Computed values

Formula & Symmetry & Theory & Result \\
\hline
t-lithium iron(III) oxide & Pna2₁, orthorhombic & r2SCAN+U & magnetic moment 0.00 μB/atom \\
Al₄Pt₃SiSr₂ & P4̄m2, tetragonal & r2SCAN & width of hyperbolic range 0.00 eV; mean interband ε2 from 800 to 2500 nm 34 \\